Relaxed structures from a DFT study of the aqueous equilibrium [In(C2H3O2)2(H2O)4]⁺ + C2H3O2⁻ ⇌ [In(C2H3O2)3(H2O)3] + H2O; ligand, in any protonation state: acetate

They can include metastable forms and fragments. Learned potentials proposed many of the starting structures.

A dissolved species (6 C, 15 H, 1 In and 9 O atoms, singlet), relaxed in B3LYP-D4 in a continuum of water:
31
pbc="F F F"
In 0.195 -0.061 0.353
O 0.293 -2.714 2.503
C -0.539 -2.857 1.577
C -1.358 -4.12 1.472
O -0.76 -1.976 0.664
H -1.1 -4.637 0.534
H -2.427 -3.86 1.418
H -1.175 -4.787 2.323
O 1.213 1.834 0.105
C 2.286 2.093 -0.558
C 2.743 3.531 -0.519
O 2.935 1.238 -1.203
H 2.937 3.82 0.526
H 1.937 4.18 -0.893
H 3.65 3.677 -1.119
O -1.026 0.246 -1.402
C -2.185 0.8 -1.481
C -2.772 0.885 -2.869
O -2.815 1.252 -0.497
H -3.769 1.341 -2.854
H -2.1 1.478 -3.509
H -2.828 -0.125 -3.303
O 1.734 -1.028 -0.938
O 1.369 -0.389 2.223
O -1.354 0.93 1.609
H 2.264 -1.694 -0.469
H 2.343 -0.237 -1.12
H 2.329 -0.418 2.073
H 1.076 -1.329 2.467
H -1.056 1.773 1.99
H -2.041 1.155 0.897

A dissolved species (6 C, 13 H, 1 In and 8 O atoms, singlet), relaxed in B3LYP-D4 in a continuum of water:
28
pbc="F F F"
In 0.286 0.005 -0.16
O -0.678 1.973 0.559
C -1.232 2.166 -0.568
C -2.055 3.394 -0.822
O -1.047 1.306 -1.487
H -1.38 4.178 -1.203
H -2.512 3.756 0.108
H -2.82 3.2 -1.585
O -1.3 -1.287 0.484
C -1.741 -1.513 1.676
C -2.992 -2.353 1.749
O -1.196 -1.087 2.717
H -3.297 -2.523 2.789
H -2.814 -3.317 1.248
H -3.801 -1.845 1.201
O 2.164 0.934 -0.893
C 2.881 -0.121 -0.762
C 4.335 -0.069 -1.123
O 2.335 -1.174 -0.328
H 4.829 0.692 -0.5
H 4.436 0.248 -2.171
H 4.816 -1.043 -0.975
O 1.012 0.072 1.993
O 0.111 -1.233 -2.103
H -0.806 -1.346 -2.406
H 1.769 -0.52 2.134
H 0.472 -2.132 -2.022
H 0.225 -0.363 2.451

A dissolved species (6 C, 11 H, 1 In and 7 O atoms, singlet), relaxed in B3LYP-D4 in a continuum of water:
25
pbc="F F F"
In 0.221 -0.182 0.085
O 1.254 1.439 1.203
C 0.941 0.979 2.357
C 1.432 1.668 3.593
O 0.243 -0.074 2.414
H 2.478 1.357 3.757
H 0.836 1.379 4.467
H 1.423 2.757 3.455
O 1.468 -0.081 -1.784
C 0.767 0.854 -2.299
C 1.097 1.382 -3.662
O -0.222 1.296 -1.641
H 0.661 0.693 -4.405
H 2.185 1.397 -3.815
H 0.668 2.38 -3.813
O -2.085 -0.058 0.399
C -2.216 -1.201 -0.127
C -3.565 -1.821 -0.333
O -1.162 -1.817 -0.515
H -3.508 -2.913 -0.231
H -3.885 -1.592 -1.363
H -4.299 -1.4 0.364
O 1.779 -1.758 0.602
H 1.555 -2.274 1.396
H 1.935 -2.41 -0.103

A dissolved species (6 C, 15 H, 1 In and 9 O atoms, singlet), relaxed in B3LYP-D4 in a continuum of water:
31
pbc="F F F"
In -0.071 -0.29 0.29
O -1.009 -1.64 -1.116
C -2.233 -1.671 -1.511
C -2.569 -2.757 -2.503
O -3.116 -0.87 -1.124
H -3.628 -2.725 -2.788
H -1.938 -2.639 -3.397
H -2.33 -3.737 -2.062
O 0.463 1.104 -1.274
C 1.506 1.098 -2.028
C 1.579 2.209 -3.047
O 2.42 0.243 -1.955
H 2.502 2.152 -3.636
H 0.705 2.144 -3.714
H 1.523 3.18 -2.53
O 0.831 1.022 1.755
C 0.898 0.894 3.035
C 1.567 2.031 3.768
O 0.449 -0.091 3.665
H 1.02 2.964 3.563
H 1.596 1.846 4.849
H 2.59 2.161 3.382
O 1.825 -1.403 -0.059
O -2.009 0.793 0.505
O -0.537 -1.725 1.934
H 2.442 -1.355 0.69
H 2.222 -0.84 -0.805
H -2.372 0.765 1.406
H -2.606 0.216 -0.078
H -0.229 -1.193 2.742
H -1.49 -1.886 2.042

A dissolved species with 12 outer waters (6 C, 39 H, 1 In and 21 O atoms, singlet), relaxed in B3LYP-D4 in a continuum of water:
67
pbc="F F F"
In -1.106 0.767 0.089
O -1.884 -0.954 2.911
C -2.353 -1.504 1.884
C -3.108 -2.803 2.007
O -2.194 -1.039 0.696
H -2.384 -3.624 1.877
H -3.868 -2.895 1.22
H -3.562 -2.897 3.002
O 0.029 2.575 -0.452
C 1.208 2.697 -0.942
C 1.691 4.105 -1.173
O 1.945 1.716 -1.216
H 1.81 4.599 -0.196
H 0.934 4.671 -1.735
H 2.649 4.115 -1.707
O -1.965 0.584 -1.906
C -3.072 1.08 -2.351
C -3.403 0.751 -3.786
O -3.846 1.778 -1.663
H -4.291 1.299 -4.124
H -2.543 0.984 -4.431
H -3.587 -0.332 -3.867
O 0.518 -0.439 -0.67
O -0.245 0.922 2.123
O -2.785 2.048 0.712
H 0.829 -1.257 -0.186
H 1.262 0.186 -0.858
H 0.716 0.602 2.179
H -0.803 0.241 2.604
H -2.449 2.977 0.862
H -3.328 2.067 -0.134
O 2.762 1.102 -3.771
H 2.561 1.422 -2.863
H 3.724 1.185 -3.859
O 3.372 -2.248 -1.276
H 4.112 -2.811 -1.549
H 2.87 -2.03 -2.11
O 1.708 -2.589 3.051
H 0.923 -2.645 3.657
H 2.398 -3.138 3.453
O 2.207 0.061 2.403
H 2.781 0.049 1.597
H 2.099 -0.883 2.662
O -1.493 4.381 1.022
H -0.844 3.975 0.408
H -1.118 4.18 1.912
O 1.993 -1.566 -3.495
H 2.246 -0.624 -3.636
H 1.01 -1.562 -3.394
O -1.212 -3.178 -0.956
H -0.338 -3.172 -0.51
H -1.701 -2.476 -0.484
O 1.243 -2.76 0.349
H 2.106 -2.769 -0.127
H 1.438 -2.765 1.316
O -0.792 -1.649 -3.254
H -0.923 -2.271 -2.501
H -1.145 -0.805 -2.9
O -0.525 -2.641 4.597
H -0.393 -2.215 5.458
H -1.101 -2.023 4.088
O 3.835 0.106 0.166
H 3.712 -0.723 -0.352
H 3.353 0.785 -0.343
O -0.37 3.416 3.363
H -0.334 2.503 2.994
H -0.977 3.357 4.117

A dissolved species with 12 outer waters (6 C, 35 H, 1 In and 19 O atoms, singlet), relaxed in B3LYP-D4 in a continuum of water:
61
pbc="F F F"
In -0.956 1.15 0.128
O 0.908 2.463 0.691
C 0.403 2.715 1.824
C 1.153 3.481 2.867
O -0.767 2.258 2.072
H 1.687 2.746 3.492
H 0.464 4.042 3.511
H 1.894 4.146 2.406
O -0.084 1.356 -1.956
C -0.828 2.358 -2.222
C -0.746 3.023 -3.559
O -1.62 2.769 -1.318
H -0.823 2.262 -4.35
H 0.244 3.496 -3.652
H -1.53 3.78 -3.678
O -3.043 0.652 0.793
C -3.261 -0.222 -0.117
C -4.547 -0.986 -0.129
O -2.347 -0.426 -0.965
H -4.687 -1.508 -1.083
H -5.39 -0.311 0.075
H -4.507 -1.727 0.686
O 0.115 -0.551 0.935
H -0.48 -1.099 1.542
H 0.489 -1.166 0.217
O 3.387 -0.604 -3.642
H 3.564 -0.638 -2.668
H 3.649 0.288 -3.916
O -1.449 -1.752 2.644
H -0.993 -2.421 3.177
H -1.572 -0.97 3.247
O -4.384 0.856 3.18
H -4.757 1.746 3.268
H -4.013 0.821 2.268
O 1.128 -2.089 -0.893
H 0.927 -1.688 -1.777
H 0.624 -2.939 -0.886
O -1.776 0.527 4.086
H -1.322 1.17 3.503
H -2.731 0.688 3.905
O 0.662 -0.894 -3.322
H 1.613 -0.788 -3.567
H 0.395 -0.018 -2.966
O 5.898 -2.368 -0.212
H 5.077 -1.867 -0.434
H 5.703 -2.797 0.634
O 2.187 -0.141 2.802
H 1.445 -0.303 2.179
H 2.52 -1.023 3.026
O 3.663 -0.924 -0.925
H 3.568 -0.113 -0.363
H 2.831 -1.429 -0.8
O -1.746 -2.367 -2.848
H -0.919 -1.958 -3.175
H -2.085 -1.709 -2.201
O 3.454 1.238 0.751
H 2.666 1.79 0.57
H 3.176 0.739 1.553
O -0.648 -4.171 -1.086
H -0.372 -4.973 -1.555
H -1.112 -3.619 -1.766
